DFT results

formula, symmetry, theory, result
Ca2CdTeO6, P21/c, r2SCAN meta-GGA, G-modulus 57.6 GPa; Young's modulus 151 GPa; negative ratio of transverse to axial strain 0.31; crystallographic density D_x 5.40 g cm⁻³; bulk modulus 133 GPa; A^U 0.22
Ca2Pd3As, R-3m, r2SCAN meta-GGA, unscreened plasma energy of the conduction electrons 4.78 eV; unscreened plasma energy (minimum over polarisation directions) 4.00 eV; lowest plasmon energy ħω_pl 10.53 eV; −ε_1/ε_2 at 633 nm 0.47; solar-weighted absorptance of an optically thick sample 36 %; visible light transmittance of a 10 nm film 37 %
Mg2Pd3Cu, P4/mmm, r2SCAN meta-GGA, Cu quadrupolar coupling constant C_Q (absolute value) 6.36 MHz; maximum copper nuclear quadrupole resonance (NQR) frequency 3.18 MHz
Sr3AsP2, P-62m, r²SCAN+rVV10 shifted to the HSE06 gap, "n(0) 2.64; electronic dielectric constant 6.95; refractive index n (λ = 589 nm) 3.16; optical birefringence (λ → ∞) 0.520; birefringence at 589 nm 1.067; E_onset (direct absorption, α = 1/μm) 1.92 eV"
Ca2LaPd, Cmcm, r2SCAN meta-GGA, electron count per formula unit in the interstitial region 0.08
K4ZnU3N8, R-3m, r2SCAN meta-GGA, hole effective mass in the ab plane 1.2 m0; c-axis hole effective mass 9.3 m0
Ti7V6, R-3m, r2SCAN meta-GGA, 3d-projected electron count per Ti site in the occupied bands 2.9; centroid of the occupied Ti 3d PDOS (E_F = 0) -1.01 eV; 3d-projected electron count per V site in the occupied bands 4.1; centroid of the occupied V 3d PDOS (E_F = 0) -1.17 eV
Sr2MgPt3As4, P-4m2, r2SCAN meta-GGA, hyperbolic spectral bandwidth Δ(ħω) 0.00 eV; mean interband ε″ (800–2500 nm) 27
Sr2Ca6Pt, Fm-3m, r2SCAN meta-GGA, "CIE L* 86; CIELAB a* (+ red, − green) -3; CIE 1976 b* coordinate 9; CIE 1976 a,b chroma 9"
NiPtSi2, P4mm, r2SCAN meta-GGA, volume-normalised absorption cross-section of a small spherical particle in water over 400–700 nm 10 μm²/μm³; volume-normalised absorption cross-section of a small spherical particle in water over 700–1350 nm 5.4 μm²/μm³
K4CeAc3O8, R-3m, r²SCAN+U, CBM effective mass 0.45 m0
LiCm(CO3)2, C2/c, r2SCAN meta-GGA, energy above the convex hull 0.0 meV per atom; energy of cohesion 6.02 eV atom⁻¹; crystallographic density D_x 5.75 g cm⁻³; net magnetisation 7 μB per formula unit; formation energy per atom including spin-orbit coupling -2.244 eV atom⁻¹
CaLaZnGe, F-43m, r2SCAN meta-GGA, calculated VBM–CBM gap 0.00 eV
InMoF6, R-3, r²SCAN+U, Mo magnetic moment 1.77 μ_B
CrI2, Cmc21, r²SCAN+U+rVV10, effective hole mass for density of states calculations 2.8 m0; hole effective density of states (Nv) at 300 K 1.2e+20 per cm³; splitting between the top valence band and the next same-spin band 0.00 eV
Ca4In3Ge, P4/mmm, r2SCAN meta-GGA, unscreened plasma energy of the conduction electrons 5.67 eV; unscreened plasma energy (minimum over polarisation directions) 5.57 eV; lowest plasmon energy ħω_pl 11.74 eV; −ε_1/ε_2 at 633 nm 1.0; solar-weighted absorptance of an optically thick sample 31 %; visible light transmittance of a 10 nm film 42 %